Simulation summary

CuV3 (space group No. 65), at 5 GPa by HSEsol => electronic DOS in a window of about ±0.2 eV centered on the Fermi energy 0.610 states/eV per atom, ⟨v_F⟩ 4.546 10⁵ m/s